DFT results

formula, symmetry, system, theory, remark, highest-frequency Γ mode without LO–TO splitting [cm⁻¹]
InGa3As3Sb, P3m1, -, PET-MAD-S 1.6 (machine-learned potential), without LO-TO splitting, 261
InMnNb6, #200, -, PET-OMat-S (machine-learned potential), without LO-TO splitting, 270
ZrAuSb, Pnma, -, PET-MAD-S 1.6 (machine-learned potential), without LO-TO splitting, 192
In5RhHf, #123, -, DFT-PBEsol, without LO-TO splitting, 205
CH2ClI, #33, under 2 GPa pressure, rVV10, without LO-TO splitting, 3131
FeBi2MnO6, #148, -, MACE-MPA-0 (machine-learned potential), without LO-TO splitting, 528
ordered TiSnS3.5Se0.5, #156, -, PET-OMAD-S+D3(BJ) (machine-learned potential), without LO-TO splitting, 371
AuGeSb, #216, -, optB88-vdW, without LO-TO splitting, 112